## a single W adatom on Si(111), with one Cl on each top Si atom
r2SCAN+rVV10 results
remark: this method missed its lab check on barriers; may depend on the cell and k-mesh; assumes that the spin changes freely along the path
Ed (hopping, easiest direction): 1.987 eV